DFT results

formula & space group & case & functional & remark & result \\
\hline
fluorinated α-Al2O3(0001), with 15.3 bridging F per nm² & - & etch step *AlF3 + HF(g) → *AlF3-F + H (on 1 O) (HF splitting its H-F bond), lateral cell size: 1.37 nm² & HSE06-D3(BJ)//r2SCAN+rVV10 & - & calculated gap of the thin slab with its surface states (before the step) 8.68 eV; highest occupied level of the slab (before the step, relative to vacuum) -10.2 eV; lowest unoccupied level of the slab (before the step, relative to vacuum) -1.52 eV; calculated gap of the thin slab with its surface states (at the transition state) 8.06 eV \\
diamond cubic Si & - & iron in an interstitial position, charge q = 0, 2S = 2, n$_{def}$ = 1×10²⁰ cm⁻³ & r2SCAN + T-matrix and Boltzmann transport & this method missed its lab check; leaves out scattering by the defect's spin or reorientation & lattice thermal conductivity at 300 K (with only the defect's force-constant change, as if it had no mass) 140 W/(m K) \\
SiO2 on Si(001) (model 3) & - & added F atom (bonded to 1 Si at 1.61 Å; 0.5 Å into the amorphous SiO2 from the interface) at a Si dangling bond (backed by three Si, a model of the Pb1 centre) with added F (charge 0; 0.2 Å into the Si from the interface) in a stack & r2SCAN ΔSCF on HSE06 geometries & atoms' shifts narrowly missed their lab check; one small model of the interface & core-level F 1s binding energy (from the valence band maximum of Si, calibrated to one measured line) 685.15 eV \\
(110)-oriented rutile TiO$_2$ with a bare surface & - & reaction Ti* + TaCl5(g) → [1 Ta in Ti's place, with 1 Cl adsorbed]* + TiCl4(g) at a top Ti atom (originally bonded to 5 O), in-plane supercell area: 1.15 nm2 & HSE06-D3(BJ)//r2SCAN+rVV10 & not checked against measurements; sensitive to the slab's thickness & reaction energy of the conversion -1.12 eV \\
amorphous In-Ga-Zn-O (In:Ga:Zn = 5:1:6) & - & In atom (neighbours O at 2.07, 2.15, 2.17, 2.20, 2.28 and 2.30 Å; nearest metal Zn at 2.90 Å; 3.91 Å from the defect) at interstitial H (charge 0; as H on metal; nearest metals Zn at 1.6 Å, Zn at 1.8 Å, Zn at 2.4 Å, Zn at 3.2 Å and Zn at 3.3 Å) & HSE06 on r2SCAN geometries & a learned potential made the glass; the structure isn't a minimum in HSE06; this form is never the stable one in HSE06 & net s spin on the atom (in its PAW sphere) -0.002 electrons; net p spin on the atom (in its PAW sphere) -0.001 electrons; net d spin on the atom (in its PAW sphere) 0.001 electrons \\
hydroxylated monoclinic HfO$_2$ ($\bar{1}$11) facet with 2.3 terminal OH and 2.3 μ-OH groups per nm² & - & F atom (bonded to Mo, and to Hf of the surface; one of 3 alike) of intact adsorbed MoF6, adsorbed at an areal density of 0.76/nm² & r2SCAN on r2SCAN+rVV10 geometries & partly dissociated, with a bond stretched by over 18% & Bader charge of F (ground state) -0.68 e; Bader charge of F (with the core hole, counting its charge) 0.00 e; adsorbate's gain of Bader electrons with the core hole (which overstates the charge transfer) 0.29; range of the initial-state F 1s shifts over the like atoms (highest less lowest) 0.33 eV \\
BaPtSi$_3$ & #107 & r2SCAN lattice parameters and atomic positions & GGA-PBEsol & - & mean Fermi velocity 7.05 ×10⁵ m/s \\
the gas-phase ion-pair formation e⁻ + GaH(NMe2) → GaH⁺ + NMe2⁻ + e⁻ & - & - & r2SCAN-D4//ωB97X-D3(BJ) & not checked against measurements & thermochemical threshold energy at 0 K 9.64 eV \\